Crystal  Symmetry  Case  Functional  Remark  Formation energy [eV per atom]
tetragonal CuPt9Cr2  I4/mmm, #139  I4/mmm-type order, 67% pairs of dissimilar atoms  vdW-DF2  doubtful: it includes the strain energy of another functional's geometry  0.02